DFT results

DFT-r2SCAN run on CuTaO3 (space group R-3) (remark: elastically unstable) finished: elastic constant (C15) = -8.0 GPa
DFT-r2SCAN run on Ba2BiNbO6 (space group C2/m) finished: energy above hull = 22 meV/atom, cohesive energy = 5.68 eV/atom, density = 7.08 g/cm³, formation energy with spin-orbit coupling = -2.644 eV/atom
r²SCAN+rVV10 shifted to the HSE06 gap run on LiAg2NbSe4 (space group P-42m) finished: calculated onset above band gap = 0.62 eV, onset of direct absorption at 10 per μm = 3.12 eV, direct absorption at 589 nm = 0.00 per μm, efficiency of an ideal solar cell 0.5 μm thick by direct absorption = 8.9 %
DFT-r2SCAN run on V5MoRu4 (space group P4/mmm), Ru-99 Mossbauer data finished: mean isomer shift against Ru metal = 0.07 mm/s
r²SCAN+rVV10 run on Ca2MgSb2 (space group P21/c) finished: electron density of states mass = 1.2 m_e, effective density of conduction states at 300 K = 3.5e+19 per cm³, distance to the next conduction band = 0.00 eV, hole mass = 0.37 m_e, hole density of states mass = 0.49 m_e, effective density of valence states at 300 K = 8.6e+18 per cm³
r²SCAN+rVV10 run on NaAg2SbCl8 (space group P-1) finished: energy of formation = -1.00 eV per atom
DFT-r2SCAN run on Tl2O3 (thallium sesquioxide) (space group Ia-3) finished: mean Bader basin volume (Tl) = 16.8 Å³, mean Bader basin volume (O) = 13.7 Å³
r²SCAN+rVV10 run on K2CoS2 (space group Ibam) finished: net moment = 0.00 μB per atom